Compound  Symmetry  System  Theory  Remark  Result
gallium(III) antimonide (GaSb)  F-43m  Ga vacancy at the Ga-core 30° Shockley partial, Burgers vector 1/6⟨112⟩, line along ⟨110⟩, glide plane (111), core structure: glide set, with its core atoms paired along the line, one defect per 17.3 Å of line  dielectric-dependent r²SCAN hybrid on r²SCAN geometries  the same calculation in r2SCAN missed its lab check in Si; includes the potential of a charged line, which depends on the cell; an electronic state is unsure  binding energy to the dislocation (positive if they attract, Fermi level at mid-gap, charge -1 at the core and -3 in the bulk) 1.03 eV
gallium monoarsenide (GaAs)  F-43m  undissociated screw dislocation with interstitial H at its core,, Burgers vector 1/2⟨110⟩, line along ⟨110⟩, core structure: glide set, reconstructed with a double period, one defect per 16.0 Å of line  dielectric-dependent r²SCAN hybrid on r²SCAN geometries  the same calculation in r2SCAN missed its lab check in Si  binding energy to the dislocation (positive if they attract, charge +1) 1.40 eV
indium monophosphide (InP)  F-43m  substitutional Ni on the In site at the In core of the undissociated 60° dislocation, Burgers vector 1/2⟨110⟩, line along ⟨110⟩, glide plane (111), core structure: glide set, with a 5/7 ring and a single period, one defect per 16.7 Å of line  HSE06 on r²SCAN geometries  the same calculation in r2SCAN missed its lab check in Si  binding energy to the dislocation (positive if they attract, Fermi level 0.24 eV above the valence band) 0.99 eV; binding energy to the dislocation (positive if they attract, Fermi level 1.2 eV above the valence band) 0.47 eV
Ta  Im-3m  interstitial H at the ⟨100⟩ edge dislocation, Burgers vector ⟨100⟩, line along ⟨011⟩, glide plane (011), one defect per 9.3 Å of line  r²SCAN on PBEsol geometries  this method missed its lab check  binding energy to the dislocation (positive if they attract) 0.28 eV
carborundum (SiC)  F-43m  interstitial boron at the 90° Shockley partial with an silicon core, Burgers vector 1/6⟨112⟩, line along ⟨110⟩, glide plane (111), core structure: glide set, with the double-period reconstruction, one defect per 12.3 Å of line  HSE06 on r²SCAN geometries  the same calculation in r2SCAN missed its lab check in Si  binding energy to the dislocation (positive if they attract, Fermi level 0.64 eV above the valence band) 1.55 eV; binding energy to the dislocation (positive if they attract, Fermi level 2.23 eV above the valence band) 3.80 eV
germanium (Ge)  Fd-3m  substitutional In on the Ge site at the 90° Shockley partial dislocation, Burgers vector 1/6⟨112⟩, line along ⟨110⟩, glide plane (111), core structure: glide set, with the double-period reconstruction, one defect per 16.1 Å of line  DFT-r2SCAN  this method missed its lab check in Si  binding energy to the dislocation (positive if they attract, charge -1) 0.61 eV
elemental silicon (Si)  Fd-3m  perfect 60° dislocation with an interstitial Hf at its core,, Burgers vector 1/2⟨110⟩, line along ⟨110⟩, glide plane (111), core structure: glide set, with a 5/7 ring and its core atoms paired along the line, one defect per 15.4 Å of line  DFT-r2SCAN  this method missed its lab check  binding energy to the dislocation (positive if they attract, Fermi level 0.21 eV above the valence band) 1.39 eV; binding energy to the dislocation (positive if they attract, Fermi level 0.34 eV above the valence band) 1.41 eV
cadmium(II) telluride (CdTe)  F-43m  Cd-site Na at a perfect (undissociated) screw dislocation, Burgers vector 1/2⟨110⟩, line along ⟨110⟩, core structure: shuffle set, in the middle of a six-membered ring, one defect per 18.5 Å of line  HSE06 on r²SCAN geometries  the same calculation in r2SCAN missed its lab check in Si  binding energy to the dislocation (positive if they attract, charge -1) 0.60 eV
gallium monophosphide (GaP)  F-43m  interstitial copper at the 30° Shockley partial with an gallium core, Burgers vector 1/6⟨112⟩, line along ⟨110⟩, glide plane (111), core structure: glide set, with its core atoms paired along the line, one defect per 15.4 Å of line  HSE06 on r²SCAN geometries  the same calculation in r2SCAN missed its lab check in Si; includes the potential of a charged line, which depends on the cell  binding energy to the dislocation (positive if they attract, charge +1) 0.76 eV; binding energy to the dislocation (positive if they attract, charge -1) 1.37 eV
wolfram (W)  Im-3m  Os substituting for W at a ⟨100⟩ edge dislocation, ⟨100⟩(011) slip system, dislocation line along ⟨011⟩, one defect every 8.9 Å along the dislocation  DFT-PBEsol  the same calculation in r2SCAN missed its lab check  binding energy to the dislocation (positive if they attract) 1.49 eV